Calculated properties

According to r2SCAN+U, CoO3RbYb (space group #63) has a volume of 17 Å³ per atom.